{"compound": "intermetallic W3Mo5", "space_group": "Pmm2, no. 25", "method": "DFT-r2SCAN", "shear modulus [GPa]": 139, "Young's modulus [GPa]": 360}
{"compound": "Sc4Ge5Cl", "space_group": "Cmcm, no. 63", "method": "r2SCAN+rVV10", "shear modulus [GPa]": 58, "Young's modulus [GPa]": 142}
{"compound": "nickel chromium telluride NiCr2Te3", "space_group": "R-3c, no. 167", "method": "DFT-r2SCAN", "shear modulus [GPa]": 25, "Young's modulus [GPa]": 67}
{"compound": "bismuth oxide BiO2", "space_group": "C2/c, no. 15", "method": "r2SCAN+D4", "shear modulus [GPa]": 50, "Young's modulus [GPa]": 127}
{"compound": "tantalum iron silicide TaFeSi2", "space_group": "Pbam, no. 55", "method": "DFT-r2SCAN", "shear modulus [GPa]": 134, "Young's modulus [GPa]": 327}
{"compound": "barium yttrium oxide Ba3Y2O6", "space_group": "I4/mmm, no. 139", "method": "DFT-r2SCAN", "shear modulus [GPa]": 37, "Young's modulus [GPa]": 99}
{"compound": "BaLa3Y2Sb2Te4", "space_group": "P4/mmm", "method": "r2SCAN+rVV10", "shear modulus [GPa]": 30, "Young's modulus [GPa]": 75}
{"compound": "lutetium hafnium zirconium nitride LuHf2ZrN5", "space_group": "Cmcm, no. 63", "method": "DFT-r2SCAN", "shear modulus [GPa]": 124, "Young's modulus [GPa]": 313}
{"compound": "scandium chromium oxide Sc2Cr3O12", "space_group": "R-3, no. 148", "method": "r2SCAN+rVV10", "shear modulus [GPa]": 13, "Young's modulus [GPa]": 32}
{"compound": "Cs2HgBe11NiHf12Te12", "space_group": "P1, no. 1", "method": "r2SCAN+rVV10", "shear modulus [GPa]": 27, "Young's modulus [GPa]": 66}
{"compound": "Dy4Be3Al3As9", "space_group": "P-3m1", "method": "DFT-r2SCAN", "shear modulus [GPa]": 41, "Young's modulus [GPa]": 102}
{"compound": "thallium gallium chloride Tl2GaCl9", "space_group": "C222_1, no. 20", "method": "DFT-r2SCAN", "shear modulus [GPa]": 2, "Young's modulus [GPa]": 6}
{"compound": "bismuth magnesium oxide Bi4MgO8", "space_group": "P-1, no. 2", "method": "DFT-r2SCAN", "shear modulus [GPa]": 43, "Young's modulus [GPa]": 111}
{"compound": "calcium scandium indium sulfide CaSc4In2S8", "space_group": "C2/m, no. 12", "method": "r2SCAN+rVV10", "shear modulus [GPa]": 25, "Young's modulus [GPa]": 61}
{"compound": "hafnium vanadium nitride Hf2V3N5", "space_group": "C2/m, no. 12", "method": "DFT-r2SCAN", "shear modulus [GPa]": 175, "Young's modulus [GPa]": 426}
{"compound": "barium technetium bismuth oxide Ba39TcBi16O16", "space_group": "Fmm2, no. 42", "method": "r2SCAN+rVV10", "shear modulus [GPa]": 17, "Young's modulus [GPa]": 43}
{"compound": "intermetallic Y2ThRu", "space_group": "Pnma, no. 62", "method": "DFT-r2SCAN", "shear modulus [GPa]": 30, "Young's modulus [GPa]": 78}
{"compound": "intermetallic HfTaTc2", "space_group": "Fm-3m, no. 225", "method": "DFT-r2SCAN", "shear modulus [GPa]": 103, "Young's modulus [GPa]": 269}
{"compound": "strontium zirconium molybdenum oxide Sr2ZrMoO6", "space_group": "P2_1/c, no. 14", "method": "DFT-r2SCAN", "shear modulus [GPa]": 80, "Young's modulus [GPa]": 206}
{"compound": "barium platinum oxide Ba2Pt3O8", "space_group": "C2/m, no. 12", "method": "DFT-r2SCAN", "shear modulus [GPa]": 33, "Young's modulus [GPa]": 91}
{"compound": "CrSb2O6", "space_group": "C2/c", "method": "r2SCAN+U", "shear modulus [GPa]": 97, "Young's modulus [GPa]": 244}
{"compound": "CuZr2N2Se2", "space_group": "P2/m, no. 10", "method": "DFT-PBEsol", "shear modulus [GPa]": 42, "Young's modulus [GPa]": 111}
{"compound": "intermetallic MnFe2Al2", "space_group": "Cmmm, no. 65", "method": "DFT-r2SCAN", "shear modulus [GPa]": 67, "Young's modulus [GPa]": 170}
{"compound": "rubidium gadolinium scandium oxide Rb5Gd2Sc3O10", "space_group": "P2/c, no. 13", "method": "r2SCAN+rVV10", "shear modulus [GPa]": 58, "Young's modulus [GPa]": 146}